First-principles data

Q: What does HSE give for an aluminum atom occupying an iron lattice site (site 2 of 3) in Fe5Pt4Ni7 in Pmmm (dopant: Al, 20%)?
A: The density of states within about 0.4 eV of the Fermi energy is 0.210 states/eV per atom, the DOS spin polarization near EF is -18.59 %, the net spin magnetisation per cell is 20.21 Bohr magnetons and the highest spin moment of any atom is 3.610 Bohr magnetons.

Task: estimate the HSE result for the (100) AgCu2Al surface in Pmmn (12.9-Å-thick slab).
Answer: computed electronic band gap 0.00 eV

Q: What does LDA give for a neutral N interstitial in Mg14GaSn in P-6m2 (32-atom cell, from the pure elements) (remark: doubtful: it includes the strain energy of another functional's geometry)?
A: The formation energy is -1.57 eV.

Task: estimate the HSE result for the (111) Sc6Al2O surface in Fm-3m (5.1-Å-thick slab).
Answer: work function Φ 4.09 eV

Task: estimate the r²SCAN result for In3NP2 in Imm2.
Answer: cell volume per atom 21.9 Å3/atom

Task: estimate the PET-MAD-S 1.6 (machine-learned potential) result for Ag2SiSeTe2 in Cmc21.
Answer: cell volume per atom 28.3 Å3/atom

Task: estimate the MACE-MPA-0 (machine-learned potential) result for the (100) surface of SiSn in Pnnm (12.0 Å film, hydrogen-capped).
Answer: surface energy referenced to the bulk and molecular H2 0.439 J m-2

Task: estimate the PET-OMAD-S (machine-learned potential) result for CaPtPdGa2 in P4/nmm.
Answer: minimum optical phonon frequency ω_min at the Γ point (imaginary modes negative) 43.37 1/cm

Task: estimate the WC result for a cobalt atom occupying a gold lattice site (site 2 of 2) in CsAuF4 in C2/m (substituted fraction x = 1/4).
Answer: net spin magnetisation per cell 2 Bohr magnetons and highest spin moment of any atom 1.726 Bohr magnetons

Q: What does r²SCAN give for the (001) Ta5Nb6Pd surface in Immm (20.6-Å-thick slab)?
A: The work function Φ is 4.60 eV.

Task: estimate the rev-vdW-DF2 result for a thallium atom occupying a germanium lattice site in GeAs2Te4 in R-3m (substituted fraction x = 1/4).
Answer: energy of substitution 0.07 eV

Q: What does SOGGA give for the (10-10) Zr2Ge surface in P-62m (19.2-Å-thick slab)?
A: The work function Φ is 3.62 eV.